Simulation summary

With r2SCAN linear response, we obtain for the sodium manganese arsenide NaMnAs in P4/nmm (transition: Néel) a mean-field Néel temperature by linear response of 1225 K and a Curie-Weiss temperature by linear response of -2442 K.